Compound	Case	Theory	Remark	Result
SiH$_3$Cl adsorption complex on clean Cu(111)	coverage 1.14 per nm², intact	r2SCAN+rVV10	this method missed its lab check; at best metastable, as a reacted form is lower in r2SCAN+rVV10	adsorption energy (negative if bound) -0.73 eV
NH3 adsorbed on fluorinated monoclinic ZrO2(001), with 7.5 bridging F per nm²	coverage 0.93 per nm², intact	rev-vdW-DF2//r2SCAN+rVV10	not checked against measurements	adsorption energy (negative if bound) -1.34 eV
Si(OEt)4 adsorbed on amorphous Si3N4 with 4.3 NH2 and 4.3 NH per nm²	coverage 0.86 per nm², intact	rev-vdW-DF2//r2SCAN+rVV10	not checked against measurements; one small patch, and a learned potential made the glass; the surface is metastable, as it has a lower form	adsorption energy (negative if bound) -0.84 eV
SF$_4$ on clean α-Al$_2$O$_3$(0001)	coverage 0.73 per nm², intact	RPBE-D3//r2SCAN+rVV10	not checked against measurements; partly dissociated, with a bond stretched by over 18%; at best metastable, as a reacted form is lower in r2SCAN+rVV10	adsorption energy (negative if bound) -1.60 eV
SiMe2Cl2 adsorbed on TiN(111), with a full layer of NH in the places of the next N	coverage 1.08 per nm², intact	rev-vdW-DF2	not checked against measurements; an idealized termination	adsorption energy (negative if bound) -0.42 eV
atomic F adsorbate on the Al termination of RuAl(100) after preadsorption of CH$_3$ to a surface density of 5.6 per nm²	1.07 nm² cell	RPBE//rev-vdW-DF2	the same calculation in rev-vdW-DF2 missed its lab check on clean surfaces	adsorption energy (negative if bound) -5.04 eV; change in adsorption energy from the clean surface (positive if weaker) 0.52 eV
Al(NMe2)3 adsorbed on amorphous HfO2 with 6.7 OH per nm²	coverage 0.84 per nm², intact	HSE06-D3//r2SCAN+rVV10	not checked against measurements; one small patch, and a learned potential made the glass; counts from the monomer, though the vapour can be largely dimers; at best metastable, as a reacted form is lower in r2SCAN+rVV10	adsorption energy (negative if bound) -2.57 eV
O atom adsorbed on the clean Rh(111) surface	coverage 1.01 per nm²	vdW-DF2	the same calculation in r2SCAN+rVV10 missed its lab check	adsorption energy (negative if bound) -4.76 eV; adsorption energy (against half a free O2 molecule) -2.06 eV
tricarbonyl(1,3-cyclohexadiene)ruthenium adsorbed on amorphous SiO2 with 4.1 OH per nm²	coverage 0.69 per nm², intact	rev-vdW-DF2//r2SCAN+rVV10	the same calculation in r2SCAN+rVV10 missed its lab check; one small patch, and a learned potential made the glass; the surface is metastable, as it has a lower form	adsorption energy (negative if bound) -0.80 eV
(3-dimethylaminopropyl)dimethylindium adsorbed on bare β-Ga2O3(010)	coverage 0.73 per nm², intact	HSE06-D3//r2SCAN+rVV10	not checked against measurements; partly dissociated, with a bond stretched by over 18%; the surface is metastable, as it has a lower form; at best metastable, as a reacted form is lower in r2SCAN+rVV10	adsorption energy (negative if bound) -3.25 eV
NF$_3$ on the 2×1 Si(100) surface, each dimer half NH$_2$- and half H-terminated, with the NH$_2$ ends all on one side of the row	coverage 0.85 per nm², intact	HSE06-D3//r2SCAN+rVV10	not checked against measurements; at best metastable, as a reacted form is lower in r2SCAN+rVV10	adsorption energy (negative if bound) -0.13 eV
SiH$_3$N(C(CH$_3$)(NCH$_3$))(CH$_3$)/Si-terminated NiSi$_2$(111)	-	RPBE//rev-vdW-DF2	the same calculation in rev-vdW-DF2 missed its lab check	adsorption energy (negative if bound) 0.34 eV; formation energy (against CH4(g), NH3(g), SiH4(g) and H2(g)) 5.61 eV
Al(CH3CH(CH2)CH3)2I adsorbed on Al-terminated θ-CuAl2(001)	-	optB88-vdW//rev-vdW-DF2	the same calculation in rev-vdW-DF2 missed its lab check	adsorption energy (negative if bound) -1.83 eV; formation energy (against Al(s), CH4(g), HI(g) and H2(g)) 2.06 eV
BCl$_3$ on dimer-reconstructed diamond(100) (2×1) with a single H on each dimer atom	coverage 0.99 per nm², intact	rev-vdW-DF2//r2SCAN+rVV10	not checked against measurements	adsorption energy (negative if bound) -0.29 eV
CH$_2$/(2×2)-O/Ru(0001) with a quarter monolayer of hcp-site O	coverage 0.99 per nm², intact	RPBE	not checked against measurements	adsorption energy (negative if bound) -3.76 eV
HfCl$_4$ adsorption complex on clean Mo(110)	coverage 0.89 per nm², intact	RPA@PBEsol//r2SCAN+rVV10	not checked against measurements	adsorption energy (negative if bound) -2.79 eV
ZrCl4 adsorbed on bare rutile TiO2(110)	coverage 0.87 per nm², intact	ωB97M-V//r2SCAN+rVV10	not checked against measurements; depends on the slab's thickness; at best metastable, as a reacted form is lower in r2SCAN+rVV10	adsorption energy (negative if bound) -2.41 eV
tBuCOOH adsorbed on bare monoclinic WO3(001)	coverage 0.92 per nm², intact	r2SCAN+rVV10	-	adsorption energy (negative if bound) -1.57 eV
Co/Si-terminated CoSi(100) with adsorbed Co(CH$_2$CHCH$_2$)(CO)$_3$	-	r2SCAN+rVV10//rev-vdW-DF2	the same calculation in rev-vdW-DF2 missed its lab check; the energy of spin polarization is rev-vdW-DF2's; some starts fell apart, so it may be short-lived; the slab's lower magnetic state isn't used	adsorption energy (negative if bound) -2.34 eV; formation energy (against Co(s), CH4(g), H2O(g) and H2(g)) 8.08 eV
CH$_2$CHI adsorbed on the Pt (111) facet	-	r2SCAN+rVV10//rev-vdW-DF2	the same calculation in rev-vdW-DF2 missed its lab check	adsorption energy (negative if bound) -2.64 eV; formation energy (against CH4(g), HI(g) and H2(g)) 0.56 eV
acetylacetone (enol) adsorbed on a free monolayer of h-BN	coverage 0.74 per nm², intact	rev-vdW-DF2//r2SCAN+rVV10	not checked against measurements	adsorption energy (negative if bound) -0.49 eV
AlMe3 adsorbed on AlN(10-10), with one OH on each top Al and one H on each top N	coverage 1.08 per nm², intact	HSE06-D3//r2SCAN+rVV10	not checked against measurements; counts from the monomer, though the vapour can be largely dimers; the surface is metastable, as it has a lower form	adsorption energy (negative if bound) -1.50 eV
Al/Sc-terminated Al$_3$Sc(111) with adsorbed CH$_3$OH	-	RPBE//rev-vdW-DF2	the same calculation in rev-vdW-DF2 missed its lab check	adsorption energy (negative if bound) -0.41 eV; formation energy (against CH4(g), H2O(g) and H2(g)) 0.88 eV
ZrCl$_4$(ads) on Si$_{0.5}$Ge$_{0.5}$(100)-(2×1)-H, with two H per dimer, one on each atom	coverage 0.82 per nm², intact	HSE06-D3//r2SCAN+rVV10	not checked against measurements; one random arrangement of the alloy	adsorption energy (negative if bound) -0.77 eV
AlI adsorbed on the Al-terminated (110) surface of γ-TiAl	-	RPBE//rev-vdW-DF2	the same calculation in rev-vdW-DF2 missed its lab check	adsorption energy (negative if bound) -2.11 eV; formation energy (against Al(s), HI(g) and H2(g)) -1.70 eV
AlBr2Cl adsorbed on Al-terminated Al3Ta(110)	-	RPBE//rev-vdW-DF2	the same calculation in rev-vdW-DF2 missed its lab check	adsorption energy (negative if bound) -1.48 eV; formation energy (against Al(s), HBr(g), HCl(g) and H2(g)) -4.38 eV
SiHF3 adsorbed on Si/Ti-terminated Ti5Si3(0001)	-	optB88-vdW//rev-vdW-DF2	the same calculation in rev-vdW-DF2 missed its lab check; the program warned about an electronic state	adsorption energy (negative if bound) -1.85 eV; formation energy (against HF(g), SiH4(g) and H2(g)) -5.92 eV
H$_2$O on bare C-type (bixbyite) Y$_2$O$_3$(111)	coverage 0.52 per nm², intact	r2SCAN+rVV10	at best metastable, as a reacted form is lower in r2SCAN+rVV10	adsorption energy (negative if bound) -1.03 eV
SiMe3(NHSiMe3) adsorbed on bare cubic TaN(100), distorted	coverage 0.65 per nm², intact	r2SCAN+rVV10	this method missed its lab check; the thin slab distorts; the surface is metastable, as it has a lower form; at best metastable, as a reacted form is lower in r2SCAN+rVV10	adsorption energy (negative if bound) -1.21 eV
surface-bound NHNH on (001)-oriented, Mo/N-terminated beta-phase Mo$_2$N	-	rev-vdW-DF2	this method missed its lab check	adsorption energy (negative if bound) -3.62 eV; formation energy (against NH3(g) and H2(g)) -0.37 eV
AlMe3 adsorbed on bare Re(0001)	coverage 0.95 per nm², intact	r2SCAN+rVV10	this method missed its lab check; counts from the monomer, though the vapour can be largely dimers	adsorption energy (negative if bound) -2.19 eV
AlH(CH$_3$)I adspecies on the Al termination of Al$_3$Ti(110)	-	r2SCAN+rVV10//rev-vdW-DF2	the same calculation in rev-vdW-DF2 missed its lab check	adsorption energy (negative if bound) -2.10 eV; formation energy (against Al(s), CH4(g), HI(g) and H2(g)) -1.94 eV